Calculated properties

| Formula | Symmetry | Case | Functional | Net magnetic moment [μB per atom] |
|---|---|---|---|---|
| Fe5Pt2Pd2Ni(110) surface | P4mm, #99 | 7.5 Å thick | HSE06 hybrid DFT | 1.86 |